At the r²SCAN-D4//ωB97X-D3(BJ) level, the gas-phase dissociative electron attachment e⁻ + AsMe2(NEtMe) → AsMe2 + NEtMe⁻ (remark: not checked against measurements) shows a thermodynamic threshold (T = 0 K) of 1.62 eV.

At the HSE06 level, an O vacancy in amorphous In-Si-Zn oxide (In:Si:Zn = 3:1:2) (mean over 3 sites with 2 In + 2 Zn around the O site, Fermi level at the conduction band minimum, against ½O2) (remark: a learned potential made the glass; not checked against measurements) shows an energy required to form the defect in charge state +2 of 2.80 eV.

At the r2SCAN level, Si_{N}-B_{Si} in β-silicon nitride in #176 (N site with 3 Si ligands, mean bond length 1.73 Å, net spin moment 0 μB when the charge is +2 and 1 μB when it is +1) (remark: such barriers missed their lab check, and real ones can be far lower) shows a Marcus barrier height for electron trapping at the defect with charge +2 of 1.53 eV, a classical barrier for hole capture at charge state +1 (configuration-coordinate diagram) of 0.02 eV and a Marcus activation energy for hole capture by the defect in charge state +1 of 0.04 eV.

At the optB86b-vdW level, a bilayer of GaSe-type GaInS2 (S-Ga-In-S from the bottom) on SnSe2 in AbC BccB stacking (stacking written from the bottom layer up, anion sites capitalized, lattice mismatch fully accommodated by strain) (remark: not checked against measurements) shows a potential step (top vacuum minus bottom vacuum) of -257.6 mV, an interlayer shear mode of rigid layers of 14.4 cm-1 and a rigid-layer LBM frequency of 27.6 cm-1.